Crystal; Space group; Theory; Remark; Magnetic moment per atom [μ_B/atom]
χ-phase Ti5Re24; -; r²SCAN; -; 0.00
RbBiZnTe3; Cmcm, orthorhombic; r2SCAN+rVV10; -; 0.00
Gd4PdO7; P-1; r²SCAN; the magnetic order is undecided; 0.58
Mg3Hg12WSe16; I-43m, cubic; r2SCAN+rVV10; the magnetic order is undecided; 0.05
CoNi12Ge3; P4/mmm, tetragonal; LDA; the magnetic order is undecided; 0.29
NdPdCd; P-62m, hexagonal; r²SCAN; 4f moments left out; 0.00
Sc4PdTe; Pnma, orthorhombic; r²SCAN; the magnetic order is undecided; 0.00
Cu2HgSiTe3Se; Cm, monoclinic; r2SCANh; -; 0.00
VBr3; R-3, rhombohedral; optB88-vdW; -; 0.50
Be8Cd8Sn16BiP31; P1, triclinic; r2SCANh; -; 0.00
CdS2O7; P21/c, monoclinic; r²SCAN; -; 0.00
Hf5MnSb2; I4/mcm; r²SCAN; the magnetic order is undecided; 0.23
Mn5Si4O14; P-1, triclinic; r2SCAN+U; -; 0.00
Zr2ON2; C2/m, monoclinic; r²SCAN; -; 0.00
PdAuO2; C2/m, monoclinic; r²SCAN; -; 0.00
InSbO3; R-3, rhombohedral; vdW-DF-cx; -; 0.00
La3InTe6; P21212, orthorhombic; r²SCAN; -; 0.00
Ag16Hg7NiSn8Se8S24; Cm; r2SCAN+rVV10; -; 0.00
La11LuY12O24(O2)12; Cm, monoclinic; r²SCAN; -; 0.00
Lu2ZrO5; Cmcm, orthorhombic; HSEsol; -; 0.00
In2Te; Fmmm, orthorhombic; r²SCAN; -; 0.00
YNbO4; P2/c, monoclinic; HSE06; -; 0.00
Li2AuGe; F-43m; r²SCAN; -; 0.00
Mg2CoTa2O8; C2/c, monoclinic; r2SCAN+U; -; 0.00